{"compound": "cesium cadmium fluoride", "space_group": "#194", "method": "HSE06 hybrid DFT", "calculated band gap [eV]": 6.17}
{"compound": "PdSnTe", "space_group": "#216", "method": "r2SCAN meta-GGA", "net magnetic moment [μB/atom]": 0.00}
{"compound": "ordered ScMg1.5Cd1.5", "space_group": "#160", "method": "r2SCAN meta-GGA", "phonon-limited resistivity at 300 K along the best direction in r2SCAN [μΩ cm]": 12.97, "ratio of the highest to the lowest resistivity by direction in r2SCAN": 1.1, "phonon-limited resistivity at 77 K by Ziman's formula in r2SCAN [μΩ cm]": 2.29, "rise of the phonon-limited resistivity with temperature at 300 K in r2SCAN [% per K]": 0.358, "Drude lifetime of the electrons at 300 K in r2SCAN [fs]": 18.3, "plasma energy in r2SCAN [eV]": 4.48}
{"compound": "AuBr2F", "space_group": "#12", "method": "r²SCAN+rVV10", "net magnetic moment [μB/atom]": 0.00}